Within r²SCAN+rVV10, In<sub>2</sub>GaB<sub>6</sub> [#166] is found to have a ΔE<sub>f</sub> of 0.49 eV atom⁻¹.

Within DFT-PBEsol, Ga<sub>2</sub>Al<sub>2</sub>P<sub>3</sub>N [#156] is found to have a volume of 17.9 Å^3/atom.

Within AM05, AlB<sub>2</sub>N<sub>3</sub> [#156] (under 3 GPa) is found to have a theoretical energy gap of 2.82 eV.

Within DFT-PBEsol, Na<sub>2</sub>PbI<sub>4</sub> [#65] (biaxial ε<sub>∥</sub> = -2.4%, (001) plane) is found to have an E(ε) − E(0) of 3.049 meV per atom and an average in-plane normal stress (+ tensile, − compressive) of -0.566 GPa.

Within DFT-r2SCAN, Al3SbAs2 [I-4m2] is found to have a directionally averaged hole effective mass (harmonic mean) of 0.245 m₀.

Ga<sub>2</sub>NAs [#156] was studied in DFT (LDA), where its density of states N(E) averaged over approximately E<sub>F</sub> ± 0.2 eV equals 0.135 states/eV per atom.

Within DFT-r2SCAN, Rb<sub>2</sub>TeCl<sub>2</sub>Br<sub>4</sub> [#87] is found to have a volume of 33.9 Å^3/atom.

Ag4SrAs2 [R-3m] was studied in r²SCAN+SOC, where its volume equals 21.0 Å^3/atom.